CaZnSi (space group P6₃/mmc) | LAK | electronic DOS in a window of about ±0.2 eV centered on the Fermi energy: 0.169 states/eV per atom
Hf₂Mn₃Ru (space group R3̄m) | PBEsol | electronic DOS in a window of about ±0.2 eV centered on the Fermi energy: 1.212 states/eV per atom | spin polarization around the Fermi energy: 11.17 % | max. atomic spin moment m_s: 0.840 Bohr magnetons | magnetocrystalline anisotropy per atom (positive favours an easy axis over an easy plane): -0.110 meV atom⁻¹ | uniaxial magnetocrystalline anisotropy constant K_u (positive for easy axis): -1.248 MJ/m³ | μ_orb of the most magnetic element: 0.010 Bohr magnetons
A15 Mo₃Pt, pressure: 20 GPa | r²SCAN | electronic DOS in a window of about ±0.2 eV centered on the Fermi energy: 0.918 states/eV per atom
Ta₂Mo₂CN₃ (space group P3m1), uniaxial strain ε = +1% along [0001] | SCAN | electronic DOS in a window of about ±0.2 eV centered on the Fermi energy: 0.314 states/eV per atom
Mg2NiGaO6 (space group R3), +0.5% biaxial strain in the (0001) plane | r²SCAN | electronic DOS in a window of about ±0.2 eV centered on the Fermi energy: 0.487 states/eV per atom | spin polarization around the Fermi energy: -96.35 % | max. atomic spin moment m_s: 0.170 Bohr magnetons | energy relative to the unstrained structure: 0.364 meV atom⁻¹ | average of the two in-plane principal stresses (tension taken as positive): 1.660 GPa
InAlO₃ (space group Pm3̄m) | LAK (remark: doubtful) | electronic DOS in a window of about ±0.2 eV centered on the Fermi energy: 0.219 states/eV per atom
Ta₂Nb₇ (space group C2/m), pressure: 2 GPa | LDA | electronic DOS in a window of about ±0.2 eV centered on the Fermi energy: 1.449 states/eV per atom
BaMgIn₃ (space group I4̄m2), uniaxial strain ε = -1.5% along [100] | HSE06 | electronic DOS in a window of about ±0.2 eV centered on the Fermi energy: 0.256 states/eV per atom
Au4Ga3Bi3 (space group P3m1), +1% biaxial strain in the (0001) plane | HSE06 | electronic DOS in a window of about ±0.2 eV centered on the Fermi energy: 0.340 states/eV per atom | energy relative to the unstrained structure: 1.538 meV atom⁻¹ | average of the two in-plane principal stresses (tension taken as positive): 0.891 GPa
Hf₃PdCoPtAl₃ (space group P6̄) | LDA | electronic DOS in a window of about ±0.2 eV centered on the Fermi energy: 0.473 states/eV per atom
BaNbP₂ (space group R3̄m) | HSE06 | electronic DOS in a window of about ±0.2 eV centered on the Fermi energy: 0.508 states/eV per atom | average band velocity magnitude at E_F: 4.570 10⁵ m/s | G_VRH: 53.94 GPa | modulus of elasticity (Hill average): 134.7 GPa | single-crystal elastic constant C11: 145.0 GPa | single-crystal elastic constant C12: 43.84 GPa
V₃Pb (space group Cmcm) | PBEsol | electronic DOS in a window of about ±0.2 eV centered on the Fermi energy: 0.840 states/eV per atom | G_VRH: 57.48 GPa | modulus of elasticity (Hill average): 150.7 GPa | Poisson's ratio (Voigt–Reuss–Hill average): 0.311 | polycrystalline longitudinal sound velocity: 4.678 km s⁻¹ | shear sound speed (polycrystalline): 2.450 km s⁻¹
HfTa4W5 (space group P4/mmm) | LAK | electronic DOS in a window of about ±0.2 eV centered on the Fermi energy: 0.893 states/eV per atom
Na₆CdSn₂ (space group C2/m), pressure: 6 GPa | revTPSS | electronic DOS in a window of about ±0.2 eV centered on the Fermi energy: 0.169 states/eV per atom
ordered Li₂PdGa₀.₅Al₀.₅ (space group P6̄m2) | r²SCAN | electronic DOS in a window of about ±0.2 eV centered on the Fermi energy: 0.391 states/eV per atom
ordered Zr₂Zn₀.₅Cd₀.₅C (space group P6̄m2) | PBEsol | electronic DOS in a window of about ±0.2 eV centered on the Fermi energy: 0.749 states/eV per atom